Calculations on Ga2In4Sb3As3 in P3m1, trigonal with r2SCAN meta-GGA (remark: without LO-TO splitting) yield a highest Γ-point phonon frequency of 224 cm-1.
With SevenNet-0+D3(BJ) (machine-learned potential), we obtain for Al3InN3P in Pm, monoclinic (-2.25% biaxial strain in the (001) plane) a strain energy of 7.790 meV/atom and an average of the two in-plane principal stresses (tension taken as positive) of -4.006 GPa.
Calculations on CdN6 in C2, monoclinic (-1.2% uniaxial strain along [100]) with SevenNet-l3i5+D3(BJ) (machine-learned potential) yield a strain energy of 0.234 meV/atom and an axial stress under uniaxial loading (tensile positive) of -0.450 GPa.
Calculations on InCdPSe in R3m, rhombohedral with HISS yield a theoretical VBM–CBM gap of 1.69 eV.
With HSE06 hybrid DFT, we obtain for GaBiS3 in P21/m a theoretical VBM–CBM gap of 1.76 eV.
With HSE06 hybrid DFT, we obtain for In6Pt in P4/mmm, tetragonal (remark: doubtful: it includes the strain energy of another functional's geometry) a ΔHf of -0.20 eV/atom.
Calculations on CsNbCl6 in R-3 with DFT (PBEsol) yield a lowest zone-center optical phonon frequency (negative if imaginary) of 43.04 cm-1, a mean high-frequency relative permittivity of 3.597, a mean long-wavelength refractive index of 1.897 and a birefringence Δn (ne − no) of 0.024.
With SevenNet-l3i5 (machine-learned potential), we obtain for MnBeZn2O4 in I-42m (remark: without LO-TO splitting) a highest Γ-point phonon frequency of 627 cm-1.